Simulation summary

the dissociative attachment process e + RhH2F → H⁻ + RhHF in the gas phase was studied in r2SCAN-D4//ωB97X-D3(BJ) (remark: not checked against measurements; a species has a lower, rearranged form), where its thermochemical threshold energy at 0 K equals 2.18 eV.
Within BEEF-vdW on rescaled rev-vdW-DF2 geometries, Br in place of one Ru atom in the top plane of the Ru(10-11) surface (Br relaxes off the site) (remark: the same calculation in rev-vdW-DF2 missed its lab check on pure metals) is found to have a substitution energy (Br taken from gaseous HBr minus ½ H2, Ru returned to solid Ru) of -0.96 eV and a segregation energy (from the like site 4.4 Å deep, negative if this site is favored) of -5.29 eV.
Within rev-vdW-DF2, Mo(NH2)(OH)* dissociation to Mo(NH2)* + OH* on β-Mo2N(001) (Mo/N termination) (remark: the program warned about an electronic state) is found to have a Mo-O distance in the transition state (breaking bond) of 2.52 Å, a magnitude of the transition state's imaginary frequency (rigid slab) of 174 cm-1, a net Bader charge on the adsorbate in the transition state of -0.54 e and a zero-point correction to the forward barrier of -0.02 eV.
the Ge–Si bond-breaking reaction of the SiGe model cluster Ge(SiH3)(OH)2-SiH3 with HF and HCl in water (3 additional explicit water molecules, 1 M preassociated etchant, associative pathway) was studied in ωB97M-V/SMD//B3LYP-D4 (remark: this method missed its lab check; ωB97M-V's barriers for Ge and SiGe are far above those from measured etch rates), where its gas-phase electronic part of the Gibbs energy barrier at 25 °C equals 145.3 kJ/mol, its continuum solvation part of the Gibbs energy barrier at 25 °C equals 22.5 kJ/mol, its zero-point part of the Gibbs energy barrier at 25 °C equals -13.3 kJ/mol, its thermal enthalpy part of the Gibbs energy barrier at 25 °C equals 0.0 kJ/mol and its entropic (-TΔS) part of the Gibbs energy barrier at 25 °C equals 0.8 kJ/mol.
Within HSE06, Pca2₁ ZrO2 with 6.25% Sc on cation sites, compensated by vacancies on 1.56% of O sites (zero external stress, one Zr30Sc2O63 SQS supercell, one domain, index 1 for the long axis and 3 for the polar axis, pointing along P relative to fluorite) (remark: not checked against measurements) is found to have a piezoelectric constant e33 of -1.18 C/m², a piezoelectric constant e31 of -1.70 C/m², a piezoelectric constant e32 of -1.62 C/m², a piezoelectric constant e15 of -0.27 C/m² and a piezoelectric constant e24 of 0.63 C/m².
a Ga vacancy with added H near the interface of amorphous SiO2 on amorphous InGaZnO4 (model 2) (2.4 Å into the amorphous InGaZnO4 from interface 1) was studied in HSE06 (remark: one site in one model; the defect moves or rebonds away from this site), where its net spin moment (charge state 0) equals 0.00 μB, its length of the H atom's shortest bond, to O (charge state 0) equals 0.989 Å and its intrinsic atomic orbital (IAO) charge of the H atom (charge state 0) equals 0.38 e.
Hf(NH2)(HI)I2 on Hf/N-terminated HfN(100) was studied in rev-vdW-DF2 (remark: the program warned about an electronic state), where its net Bader charge on the adsorbate equals -0.76 e, its work function change on adsorption (one adsorbate per 1.03 nm²) equals 1.13 eV and its highest harmonic wavenumber of the adsorbate equals 3417 cm-1.
Within transition-state theory on rev-vdW-DF2//r2SCAN+rVV10, the reaction WF5* + H2 → WHF4* + HF on amorphous Si3N4 with 4.3 NH2 and 4.3 NH per nm², carrying the product of N-H* + WF6 → N-WF5* + HF (1.16 nm² cell, gas at 10 Pa) (remark: not checked against measurements; its edge-sharing tetrahedra may be unusually reactive; one patch of a glass that a learned potential made; the precursor's own reaction is doubtful; the products lie above the transition state; the slab has a lower form) is found to have a Arrhenius activation energy of the reaction from the adsorbed state (250 °C) of 0.92 eV, a log10 of the rate constant of the reaction from the adsorbed state in s⁻¹ (250 °C) of 1.0 and a log10 of the reaction probability per collision (250 °C) of -15.1.